{"formula": "LaZrNi2Ge2", "sg": "P-3m1", "case": "(11-20) surface, 6.3 Å film", "xc": "DFT (PBEsol)", "surface energy [J/m2]": 1.77}
{"formula": "gamma-tellurium dioxide", "sg": "No. 19", "case": "(100)-oriented surface, 8.6 Å slab", "xc": "HISS", "remark": "doubtful: it includes the strain energy of another functional's geometry", "surface energy [J/m2]": 0.55}